Crystal & Space group & Functional & Result \\
\hline
monoclinic CoAs4F18 & P21/c & r2SCAN+U+rVV10 & cobalt 3d occupation number per atom 7.1; occupied Co 3d band center relative to the valence band maximum -1.96 eV; arsenic 4s occupation number per atom 1.1; occupied As 4s band center relative to the valence band maximum -7.27 eV; arsenic 4p occupation number per atom 1.1; occupied As 4p band center relative to the valence band maximum -4.75 eV \\
trigonal Be2MgP2 & P-3m1 & DFT (r2SCAN) & phosphorus 3p occupation number per atom 4.1; occupied P 3p band center relative to the valence band maximum -3.43 eV \\
C20H28NiS6 & P-1 & r2SCAN+rVV10 & nickel 3d occupation number per atom 8.6; occupied Ni 3d band center relative to the valence band maximum -1.80 eV; carbon 2p occupation number per atom 3.2; hydrogen 1s occupation number per atom 0.7; occupied H 1s band center relative to the valence band maximum -5.15 eV; sulfur 3p occupation number per atom 4.1 \\
tetragonal Pt5Rh4Cr4 & I4/m & DFT (r2SCAN) & chromium 3d occupation number per atom 4.9; Cr 3d-band center vs. EF (occupied states) -2.10 eV; rhodium 4d occupation number per atom 8.2; Rh 4d-band center vs. EF (occupied states) -2.74 eV; platinum 5d occupation number per atom 8.9; Pt 5d-band center vs. EF (occupied states) -3.88 eV \\
W2MnFe5B2 & P4/mbm & DFT (r2SCAN) & tungsten 5d occupation number per atom 4.9; W 5d-band center vs. EF (occupied states) -3.39 eV; manganese 3d occupation number per atom 5.8; Mn 3d-band center vs. EF (occupied states) -2.20 eV; iron 3d occupation number per atom 6.8; Fe 3d-band center vs. EF (occupied states) -2.46 eV \\
tetragonal Bi4Ag3ScBa2 & P-4m2 & r2SCAN+rVV10 & bismuth 6s occupation number per atom 1.8; Bi 6s-band center vs. EF (occupied states) -11.50 eV; bismuth 6p occupation number per atom 4.1; Bi 6p-band center vs. EF (occupied states) -3.01 eV \\
La3Mg4Ir4 & Immm & DFT (r2SCAN) & lanthanum 5d occupation number per atom 2.3; La 5d-band center vs. EF (occupied states) -2.64 eV; lanthanum 4f occupation number per atom 0.2; La 4f-band center vs. EF (occupied states) -1.76 eV; iridium 5d occupation number per atom 8.4; Ir 5d-band center vs. EF (occupied states) -2.12 eV \\
Ta3Cr & Immm & DFT (r2SCAN) & tantalum 5d occupation number per atom 4.0; Ta 5d-band center vs. EF (occupied states) -2.02 eV; chromium 3d occupation number per atom 5.2; Cr 3d-band center vs. EF (occupied states) -1.34 eV \\
hexagonal InNiSc3 & P63/mmc & DFT (r2SCAN) & scandium 3d occupation number per atom 1.8; Sc 3d-band center vs. EF (occupied states) -1.67 eV; nickel 3d occupation number per atom 8.8; Ni 3d-band center vs. EF (occupied states) -2.77 eV; indium 5s occupation number per atom 1.3; In 5s-band center vs. EF (occupied states) -5.70 eV \\
monoclinic Bi3Ca6P & P21/c & r2SCAN+rVV10 & bismuth 6s occupation number per atom 1.8; occupied Bi 6s band center relative to the valence band maximum -9.82 eV; bismuth 6p occupation number per atom 4.9; occupied Bi 6p band center relative to the valence band maximum -1.20 eV; phosphorus 3p occupation number per atom 5.0; occupied P 3p band center relative to the valence band maximum -1.84 eV \\
hexagonal RhZr6Ge2 & P-62m & DFT (r2SCAN) & germanium 4p occupation number per atom 3.1; Ge 4p-band center vs. EF (occupied states) -2.62 eV \\
monoclinic Ba2ZnP2O8 & C2/m & DFT (r2SCAN) & oxygen 2p occupation number per atom 5.2; occupied O 2p band center relative to the valence band maximum -2.69 eV \\
orthorhombic Zn4ScY & Immm & DFT (r2SCAN) & yttrium 4d occupation number per atom 2.8; Y 4d-band center vs. EF (occupied states) -1.98 eV; scandium 3d occupation number per atom 2.1; Sc 3d-band center vs. EF (occupied states) -1.51 eV; zinc 3d occupation number per atom 9.9; Zn 3d-band center vs. EF (occupied states) -7.26 eV \\
Na4Ag2SbP & Amm2 & DFT (r2SCAN) & silver 4d occupation number per atom 9.8; occupied Ag 4d band center relative to the valence band maximum -4.41 eV; antimony 5s occupation number per atom 1.7; occupied Sb 5s band center relative to the valence band maximum -8.62 eV; antimony 5p occupation number per atom 4.5; occupied Sb 5p band center relative to the valence band maximum -1.41 eV \\
monoclinic Au3AgLa6 & P21/m & DFT (r2SCAN) & lanthanum 5d occupation number per atom 2.3; La 5d-band center vs. EF (occupied states) -1.67 eV; lanthanum 4f occupation number per atom 0.1; La 4f-band center vs. EF (occupied states) -1.71 eV; silver 4d occupation number per atom 9.7; Ag 4d-band center vs. EF (occupied states) -5.11 eV \\
orthorhombic Ga4PbBaO8 & Imm2 & DFT (r2SCAN) & gallium 4s occupation number per atom 0.5; occupied Ga 4s band center relative to the valence band maximum -5.76 eV; gallium 4p occupation number per atom 0.8; occupied Ga 4p band center relative to the valence band maximum -3.59 eV; oxygen 2p occupation number per atom 5.0; occupied O 2p band center relative to the valence band maximum -2.40 eV \\
monoclinic Mn5Co3O16 & Cm & r2SCAN+U & cobalt 3d occupation number per atom 6.9; occupied Co 3d band center relative to the valence band maximum -3.44 eV; manganese 3d occupation number per atom 4.8; occupied Mn 3d band center relative to the valence band maximum -3.92 eV; oxygen 2p occupation number per atom 4.8; occupied O 2p band center relative to the valence band maximum -3.05 eV \\
monoclinic VTaBa2S6 & C2/m & DFT (r2SCAN) & barium 5p occupation number per atom 6.0; occupied Ba 5p band center relative to the valence band maximum -12.79 eV; tantalum 5d occupation number per atom 3.6; vanadium 3d occupation number per atom 3.7; occupied V 3d band center relative to the valence band maximum -2.16 eV; sulfur 3p occupation number per atom 4.9 \\
monoclinic AsTeS3 & P21/c & r2SCAN+rVV10 & sulfur 3p occupation number per atom 4.4; occupied S 3p band center relative to the valence band maximum -3.42 eV \\
triclinic AlCuCOCl4 & P-1 & r2SCAN+rVV10 & copper 3d occupation number per atom 9.7; occupied Cu 3d band center relative to the valence band maximum -0.83 eV; aluminum 3p occupation number per atom 0.8; occupied Al 3p band center relative to the valence band maximum -3.78 eV; carbon 2p occupation number per atom 2.1; occupied C 2p band center relative to the valence band maximum -5.88 eV \\
triclinic C20H8F12N2O8Ru2 & P-1 & r2SCAN+rVV10 & carbon 2p occupation number per atom 2.1; occupied C 2p band center relative to the valence band maximum -6.53 eV; oxygen 2p occupation number per atom 4.5; occupied O 2p band center relative to the valence band maximum -6.07 eV; fluorine 2p occupation number per atom 4.9; occupied F 2p band center relative to the valence band maximum -7.52 eV \\
tetragonal ZnAuPt2 & P4/mmm & DFT (r2SCAN) & platinum 5d occupation number per atom 9.2; Pt 5d-band center vs. EF (occupied states) -2.83 eV; gold 5d occupation number per atom 9.7; Au 5d-band center vs. EF (occupied states) -4.14 eV; zinc 3d occupation number per atom 10; Zn 3d-band center vs. EF (occupied states) -7.14 eV \\
orthorhombic C6H8NNaO5 & Ima2 & r2SCAN+rVV10 & hydrogen 1s occupation number per atom 0.5; occupied H 1s band center relative to the valence band maximum -6.39 eV \\
trigonal CeCs2F6 & P-3m1 & DFT (r2SCAN) & cesium 5p occupation number per atom 5.9; occupied Cs 5p band center relative to the valence band maximum -4.07 eV; cerium 5d occupation number per atom 1.2; occupied Ce 5d band center relative to the valence band maximum -1.64 eV; cerium 4f occupation number per atom 0.8; occupied Ce 4f band center relative to the valence band maximum -0.67 eV \\